monoclinic Hf2NbSnS8 (P2/m, no. 10) (+1% uniaxial strain along [001]) was studied in rVV10, where its density of states within about 0.4 eV of the Fermi level equals 0.275 states/eV per atom, its energy relative to the unstrained cell equals 0.651 meV/atom and its uniaxial stress, positive in tension equals 1.009 GPa.
Within r²SCAN, triclinic Fe3Co6Ni2Pd4 (P1, no. 1) is found to have a density of states within about 0.4 eV of the Fermi level of 0.982 states/eV per atom, a spin polarisation near the Fermi level of -73.43 % and a largest spin moment on one atom of 2.926 μB.
Within GGA-PBEsol, CoPd3Pt3 (R3m) (spins alternating (0001) planes) is found to have a density of states within about 0.4 eV of the Fermi level of 1.402 states/eV per atom and a largest spin moment on one atom of 1.997 μB.
cubic Y4Ir7Pb6 (Im-3m, no. 229) was studied in r²SCAN, where its density of states within about 0.4 eV of the Fermi level equals 0.374 states/eV per atom, its shear modulus (Hill average) equals 73.10 GPa, its Young's modulus (Hill average) equals 186.6 GPa, its elastic constant C11 equals 241.1 GPa, its elastic constant C12 equals 88.31 GPa and its elastic constant C44 equals 71.00 GPa.
trigonal Ge8SiC7 (P3m1, no. 156) (+0.8% biaxial strain in the (0001) plane) was studied in r²SCAN+rVV10, where its density of states within about 0.4 eV of the Fermi level equals 0.226 states/eV per atom, its energy relative to the unstrained cell equals 1.243 meV/atom and its mean in-plane stress, positive in tension equals 2.110 GPa.
tetragonal TaTi5Fe4Cu2 (I4/mmm, no. 139) was studied in DFT-LDA (remark: doubtful: the average over energy may be far from the value at the Fermi level itself, and can even change the other way), where its density of states within about 0.4 eV of the Fermi level equals 0.971 states/eV per atom.
triclinic C14H8CuP6O2 (P-1, no. 2) (at 3 GPa) was studied in rev-vdW-DF2, where its density of states within about 0.4 eV of the Fermi level equals 0.101 states/eV per atom.
Within r²SCAN, W3Ti2Si2C7 (R3m) (at 6 GPa) (remark: doubtful: the average over energy may be far from the value at the Fermi level itself, and can even change the other way) is found to have a density of states within about 0.4 eV of the Fermi level of 0.368 states/eV per atom.
trigonal HfTi2Te6 (P-31m, no. 162) (P-31m order with 67% unlike pairs) was studied in r²SCAN, where its density of states within about 0.4 eV of the Fermi level equals 0.427 states/eV per atom.
MgGe6 (Cmcm) (on the lattice of NaGe6) was studied in GGA-PBEsol, where its density of states within about 0.4 eV of the Fermi level equals 0.322 states/eV per atom.
monoclinic Ni2CuAuSe8 (C2/m, no. 12) was studied in OFR2, where its density of states within about 0.4 eV of the Fermi level equals 0.486 states/eV per atom.
Within mBEEF, orthorhombic Al3Sb2As (Cmcm, no. 63) (+1.2% uniaxial strain along [001]) is found to have a density of states within about 0.4 eV of the Fermi level of 0.323 states/eV per atom.
Within vdW-DF2, orthorhombic Cu2CrSiSe4 (Pmn21, no. 31) (+2.4% biaxial strain in the (100) plane) is found to have a density of states within about 0.4 eV of the Fermi level of 0.390 states/eV per atom, a spin polarisation near the Fermi level of 97.73 % and a largest spin moment on one atom of 3.595 μB.
Within GGA-PBEsol, orthorhombic MnFe3Ni8 (Fmmm, no. 69) is found to have a density of states within about 0.4 eV of the Fermi level of 1.034 states/eV per atom, a spin polarisation near the Fermi level of -27.00 %, a shear modulus (Hill average) of 99.01 GPa, a Young's modulus (Hill average) of 255.4 GPa, a largest spin moment on one atom of 2.860 μB and a Poisson's ratio (Hill average) of 0.290.
Within r²SCAN, Hf2TiCrN4 (Cmmm) (remark: doubtful) is found to have a density of states within about 0.4 eV of the Fermi level of 0.461 states/eV per atom, a spin polarisation near the Fermi level of 8.91 % and a largest spin moment on one atom of 2.625 μB.
monoclinic Mo3VS2Se6 (Pm, no. 6) (-1.2% biaxial strain in the (001) plane) was studied in r²SCAN+D3(BJ), where its density of states within about 0.4 eV of the Fermi level equals 0.273 states/eV per atom, its energy relative to the unstrained cell equals 3.900 meV/atom and its mean in-plane stress, positive in tension equals -2.793 GPa.
orthorhombic Mn5Pt (Cmmm, no. 65) was studied in GGA-PBEsol, where its density of states within about 0.4 eV of the Fermi level equals 0.998 states/eV per atom, its shear modulus (Hill average) equals 141.8 GPa, its Young's modulus (Hill average) equals 338.6 GPa, its highest zone-centre vibration of the computed cell equals 269.4 cm⁻¹, its largest spin moment on one atom equals 2.527 μB and its Poisson's ratio (Hill average) equals 0.194.
CrCu5 (Cm) was studied in HSEsol, where its density of states within about 0.4 eV of the Fermi level equals 0.240 states/eV per atom and its largest spin moment on one atom equals 3.579 μB.
Within HSE, ZrNbC (P-3m1) is found to have a density of states within about 0.4 eV of the Fermi level of 0.413 states/eV per atom.
Within GGA-PBEsol, trigonal TaSi7C8 (P3m1, no. 156) is found to have a density of states within about 0.4 eV of the Fermi level of 0.117 states/eV per atom.
Within r²SCAN, monoclinic Y3Sc2SiTe5 (C2/m, no. 12) (+1.6% biaxial strain in the (010) plane, other dimensions held) is found to have a density of states within about 0.4 eV of the Fermi level of 0.323 states/eV per atom, an energy relative to the unstrained cell of 6.489 meV/atom and a mean in-plane stress, positive in tension of 2.075 GPa.
monoclinic HfZr2TiTe8 (P2/m, no. 10) was studied in HSE06+D3(BJ), where its density of states within about 0.4 eV of the Fermi level equals 0.232 states/eV per atom.
cubic TaNbWMo (F-43m, no. 216) was studied in HSE, where its density of states within about 0.4 eV of the Fermi level equals 0.640 states/eV per atom.
Within r²SCAN, rhombohedral Mo6Ni7 (R-3m, no. 166) (+2% uniaxial strain along [1-100]) is found to have a density of states within about 0.4 eV of the Fermi level of 1.142 states/eV per atom, an energy relative to the unstrained cell of 3.320 meV/atom and a uniaxial stress, positive in tension of 4.592 GPa.